Computed values

Calculations on Ta2Si (No. 140) (-1.5% (001) biaxial strain) with r²SCAN+rVV10 yield a density of states within about 0.2 eV of the Fermi energy of 0.487 states/eV per atom. With PBEsol, we obtain for LaZrN2 (No. 166) a density of states within about 0.2 eV of the Fermi energy of 0.266 states/eV per atom, a mean Fermi velocity ⟨vF⟩ of 7.358 10⁵ m/s, a Hill-averaged shear modulus GH of 123.1 GPa, a Hill-averaged Young's modulus of 304.8 GPa, an elastic stiffness coefficient c11 of 334.2 GPa and an elastic stiffness coefficient c12 of 88.29 GPa. Calculations on In5N2PSbAs (No. 8) with r2SCAN yield a density of states within about 0.2 eV of the Fermi energy of 0.087 states/eV per atom. Calculations on NbTi3Sb2P2 (No. 156) (+3% [0001] uniaxial strain) with r2SCAN yield a density of states within about 0.2 eV of the Fermi energy of 0.430 states/eV per atom, a strain energy Es of 7.131 meV per atom and a σ (uniaxial, tension positive) of 4.127 GPa.